- V_O near the amorphous-Al₂O₃/ZnO(11-20) interface, 3.9 Å into the ZnO from interface 2, at a site bonded to 4 Zn: r2SCAN (remark: one site in one model; a metastable level in HSE06; the same calculation in HSE06 missed its lab check) Et − Ev (+2/+1), ZnO 0.95 eV, Et − Ev (+1/0), ZnO 0.43 eV